Task: estimate the r2SCAN result for Ni2Al (No. 12).
Answer: L* 81, CIELAB a* (+ red, − green) -1, color parameter b* 8 and C* value in CIELAB color space 8

Q: What does r2SCAN give for YScAgZn (No. 216)?
A: The L* is 70, the CIELAB a* (+ red, − green) is 6, the color parameter b* is 13 and the C* value in CIELAB color space is 14.

Q: What does r2SCAN give for LaRhCuSn2 (No. 129)?
A: The L* is 79, the CIELAB a* (+ red, − green) is -1, the color parameter b* is 5 and the C* value in CIELAB color space is 5.

Q: What does r2SCAN give for Ba3Ga2Si3 (No. 63)?
A: The L* is 70, the CIELAB a* (+ red, − green) is 3, the color parameter b* is -3 and the C* value in CIELAB color space is 4.

Task: estimate the r2SCAN result for Ca3PdZn3 (No. 12).
Answer: L* 84, CIELAB a* (+ red, − green) 1, color parameter b* 2 and C* value in CIELAB color space 3

Task: estimate the r2SCAN result for MgCu3Zn3 (No. 176).
Answer: L* 81, CIELAB a* (+ red, − green) 20, color parameter b* 5 and C* value in CIELAB color space 21

Task: estimate the r2SCAN result for SrCa6Mg6 (Immm).
Answer: L* 88, CIELAB a* (+ red, − green) 2, color parameter b* 7 and C* value in CIELAB color space 7

Task: estimate the r2SCAN result for LaAuZnGa2 (No. 119).
Answer: L* 77, CIELAB a* (+ red, − green) -2, color parameter b* 0.00 and C* value in CIELAB color space 2

Q: What does r2SCAN give for V2Mo3Ru (I41/amd)?
A: The L* is 83, the CIELAB a* (+ red, − green) is -1, the color parameter b* is 0.00 and the C* value in CIELAB color space is 1.

Task: estimate the r2SCAN result for CuScTiS4 (Imma).
Answer: L* 67, CIELAB a* (+ red, − green) 0.00, color parameter b* 13 and C* value in CIELAB color space 13

Task: estimate the r2SCAN result for SrPtIn4 (No. 51).
Answer: L* 85, CIELAB a* (+ red, − green) 0.00, color parameter b* 0.00 and C* value in CIELAB color space 0.00

Q: What does r2SCAN give for RhInSn (No. 139)?
A: The L* is 74, the CIELAB a* (+ red, − green) is 1, the color parameter b* is 3 and the C* value in CIELAB color space is 3.